Simulation summary

At the r2SCAN meta-GGA level, ordered MgS0.2Se0.2Te0.6 (R3m, rhombohedral) (-0.8% [0001] uniaxial strain) shows a volume of 29.7 Å³/atom.

At the r2SCAN+D3(BJ)-ATM level, Ba3SrTa2S9 (P-3m1) shows a hole mass (harmonic mean over directions) of 0.767 m_e.

According to DSH, AuS2Y (R-3m, rhombohedral) has a theoretical band gap of 3.27 eV.

According to PET-OMAD-S (machine-learned potential), W2GaP (P4mm) has a volume of 14.4 Å³/atom.

At the r2SCAN meta-GGA level, PtSiTi (F-43m, cubic) (pressurized to 6 GPa) shows a lattice constant a of 5.810 Å, a density of 9.180 g/cm³, a mean distance to the nearest neighbour of 2.516 Å, a shortest distance from Si to its first shell of neighbours of 2.516 Å, a longest distance from Si to its first shell of neighbours of 2.516 Å and a change in volume of -3.058 %.

According to HSE06 hybrid DFT, NbNi5 (F-43m, cubic) (pressurized to 2 GPa) has a density of states within about 0.2 eV of the Fermi level of 0.435 states/eV per atom.

At the DFT (PBEsol) level, ordered InAs0.75Sb0.25 (R3m, rhombohedral) ((0001) plane strained biaxially by -0.5%) shows a volume of 29.5 Å³/atom.

According to r2SCAN meta-GGA, ordered Mg0.2Zn0.8Se0.8Te0.2 (Cm, monoclinic) (remark: without LO-TO splitting) has a highest zone-center phonon frequency of 293 cm-1.